First-principles data

| Compound | Case | Functional | Remark | Oxygen-17 quadrupolar coupling C_Q [MHz] | EFG tensor asymmetry |
|---|---|---|---|---|---|
| low-density amorphous structure of InGaZnO4 at 5.24 grams per cubic centimetre | O atom (bonded to 1 In, 1 Ga and 1 Zn; 2.91 Å from the defect) at interstitial H (charge -1; as H on metal; nearest metals Ga at 1.6 Å, Zn at 1.7 Å, In at 3.3 Å, Ga at 3.4 Å and In at 3.4 Å) | r2SCAN | such values missed their lab check; a learned potential made the glass; usually not the lowest form at this charge | 4.10 | 0.18 |
| a-InGaO (In:Ga = 1:1) | O atom (bonded to 3 In and 1 Ga; 3.31 Å from the defect) at interstitial H (charge -1; as H on metal; nearest metals In at 1.8 Å, Ga at 2.1 Å, In at 2.3 Å, Ga at 3.3 Å and In at 3.4 Å) | r2SCAN | such values missed their lab check; a learned potential made the glass; usually not the lowest form at this charge | 4.37 | 0.35 |